Calculated properties

| compound | space group | case | theory | remark | result |
|---|---|---|---|---|---|
| TiMo8(100) slab | I4/mmm | 9.4 Å film | r2SCAN+SOC | - | work function Φ 4.1 eV |
| Pt2Si3 | P63/mmc | - | mBEEF | - | density of states N(E) averaged over approximately EF ± 0.4 eV 0.277 states/eV per atom |
| niobium(III) oxide (Nb2O3) | R-3 | - | r2SCAN+D3(BJ)-ATM | - | calculated lowest direct bandgap 0.383 eV |
| Sr2ScZrO6 | C2/m | N at the O position (3-fold site), 1 in 18 | r2SCAN+D3(BJ) | doubtful: it includes the strain energy of another functional's geometry | substitutional energy 5.2 eV |
| Ag2ClBr | Fmm2 | - | HSE06 | - | E_form -0.6 eV per atom |
| Zn3Al(110) slab | P4/mmm | 7.8 Å film | LDA | - | calculated VBM–CBM gap 0.0 eV |
| V3Ga2 | - | thin (100)-oriented layer, about 10 Å thick, with In for the outermost Ga | r2SCAN | - | work function Φ 4.4 eV |
| BaIrIn2(11-20) slab | R3m | 9.3 Å film | PBEsol | - | work function Φ 3.3 eV |
| TaW2Mo3 | P4/mmm | neutral W vacancy, 24-atom cell, from the pure elements | PET-OMat-S (machine-learned potential) | - | defect formation enthalpy ΔHf 3.8 eV |
| ZrNi2Si2 | I4/mmm | Mg at the Ni position, 1 in 10 | PBEsol | - | density of states N(E) averaged over approximately EF ± 0.4 eV 0.499 states/eV per atom |
| La2Pd4P3(100) slab | I-4m2 | 8.3 Å film | r2SCAN+SOC | - | density of states N(E) averaged over approximately EF ± 0.2 eV 0.501 states/eV per atom |
| Ti2Pd2InGa | P-6m2 | neutral Ga antisite on the In site, 36-atom cell | optB86b-vdW | - | density of states N(E) averaged over approximately EF ± 0.4 eV 0.757 states/eV per atom |
| spinel cadmium indate | Fd-3m | Ga at the In position, 1 in 16 | r2SCAN+D3(BJ) | - | calculated widest band gap in the vicinity of the Fermi level 1.596 eV; calculated HOMO-LUMO energy gap ΔEHL 1.596 eV |
| BaIrRh2In4(10-10) slab | R-3m | 6.5 Å film | TM | - | density of states N(E) averaged over approximately EF ± 0.2 eV 0.722 states/eV per atom |
| Cu2ZrSSeTe | P-1 | neutral Se-on-Cu antisite (next to 1 Cu, 2 S, 2 Se and 2 Zr), 24-atom cell | HSE06 | doubtful | total spin moment ms of the cell 0.500 μB; largest atomic spin magnetic moment 0.223 μB |
| Hf2TiPd4As4 | P1 | neutral Pd antisite on the Hf site (15-fold site), 33-atom cell, from the pure elements | r2SCAN+SOC | doubtful: it includes the strain energy of another functional's geometry | defect formation enthalpy ΔHf 2.4 eV |